DFT results

We ran DD-r2SCANH on ordered AuN2Te0.5Se0.5 [P1] and found that its theoretical energy gap is 1.9 eV.
When CaTlSCl [R3m] is calculated with vdW-DF-C09, the theoretical energy gap is 2.5 eV.
We ran HSE06 on a (110) film of RuCuZn2 (about 8 Å thick, with Ni for the outermost Cu) and found that its theoretical energy gap is 0.0 eV.
When vanadium pentoxide [C2/m] is calculated with r²SCAN, the theoretical energy gap is 2.2 eV. As measured, V2O5 (Pmmn) has a band gap of 2.4 eV.